{"compound": "self-standing TiO2(001) film of 10 cationic layers derived from the bulk brookite structure", "system": "indexed on a 9.2 × 5.4 × 5.1 Å cell, bare", "method": "r²SCAN+rVV10", "remark": "not checked against measurements", "in-plane surface stress τ in the direction of the 5.44 Å cell vector (positive in tension) [N/m]": -1.00, "surface stress ⊥ 5.44 Å cell edge (+ tensile, − compressive) [N/m]": -1.43, "absolute in-plane shear surface stress parallel to the 5.44 Å cell edge [N/m]": 0.04}